Crystal & Space group & Functional & Result \\
\hline
K3Cm(PO4)2 & P21/m & r2SCAN & electron DOS effective mass 23 m_e; effective conduction band density of states (300 K) 2.7e+21 cm^-3; energy of the next same-spin conduction band above the lowest conduction band 0.02 eV; effective mass of holes 13 m_e; density-of-states mass m_d* for holes 14 m_e; effective density of states in the valence band at 300 K 1.3e+21 cm^-3 \\
zirconium molybdenum carbide Zr2Mo2C3 & C2/m, #12 & r2SCAN & average partial charge on zirconium by Bader partitioning 1.83 e; average partial charge on molybdenum by Bader partitioning 0.85 e; average partial charge on carbon by Bader partitioning -1.78 e \\